Computed values

## Mn2RuSi in Pmmm
PBEsol+SOC results
remark: doubtful
near-Fermi-level density of states (DOS, window half-width ≈ 0.2 eV): 0.601 states/eV per atom
largest local spin magnetic moment μ_spin: 2.724 μ_B
max. abs. orbital moment on a single atom: 0.014 μ_B

## hexagonal Pt2Cu3Al3 in P-62m, hexagonal, on the lattice of Ni2Cu3Al3
HSE06 results
near-Fermi-level density of states (DOS, window half-width ≈ 0.2 eV): 0.197 states/eV per atom

## rhombohedral Ga2PSb in R3m, rhombohedral, +2.4% uniaxial strain along [0001], other dimensions held
r2SCAN results
near-Fermi-level density of states (DOS, window half-width ≈ 0.2 eV): 0.022 states/eV per atom
strain energy: 6.060 meV atom⁻¹
applied uniaxial stress (σ > 0 for tension): 3.247 GPa

## rhombohedral CaZnGe2 in R-3m, rhombohedral
HSE06 results
near-Fermi-level density of states (DOS, window half-width ≈ 0.2 eV): 0.414 states/eV per atom

## cubic LuNi in Pm-3m, cubic, on the lattice of ScNi
r2SCAN results
near-Fermi-level density of states (DOS, window half-width ≈ 0.2 eV): 0.538 states/eV per atom
average electron speed at the Fermi level: 7.417 10⁵ m/s
largest local spin magnetic moment μ_spin: 0.000 μ_B
Drude plasma energy ħω_p averaged over directions: 6.989 eV
directionally averaged resistivity–mean free path product: 7.298 10⁻¹⁶ Ω m²

## monoclinic MoOBr2I2 in C2/m, monoclinic
MS-PBEl results
near-Fermi-level density of states (DOS, window half-width ≈ 0.2 eV): 0.293 states/eV per atom

## InAl2P2Sb in P3m1
OFR2 results
near-Fermi-level density of states (DOS, window half-width ≈ 0.2 eV): 0.098 states/eV per atom

## rhombohedral Pb5C2Ge3 in R3m, rhombohedral, at 4 GPa
optB86b-vdW results
near-Fermi-level density of states (DOS, window half-width ≈ 0.2 eV): 0.245 states/eV per atom

## cubic Li2PdSb in F-43m, cubic
LDA (VWN) results
near-Fermi-level density of states (DOS, window half-width ≈ 0.2 eV): 0.310 states/eV per atom
average electron speed at the Fermi level: 8.122 10⁵ m/s

## ScCdPt2In2 in P-4m2
r2SCAN results
near-Fermi-level density of states (DOS, window half-width ≈ 0.2 eV): 0.642 states/eV per atom

## Sn3Si7 in I-4m2, -0.5% biaxial strain in the (001) plane
HSE12s results
near-Fermi-level density of states (DOS, window half-width ≈ 0.2 eV): 0.081 states/eV per atom
strain energy: 0.546 meV atom⁻¹
average in-plane stress (σxx + σyy)/2 (tensile > 0): -0.725 GPa

## orthorhombic Ni2S in Cmcm, orthorhombic, on the lattice of Ni2Se
optB86b-vdW results
near-Fermi-level density of states (DOS, window half-width ≈ 0.2 eV): 1.020 states/eV per atom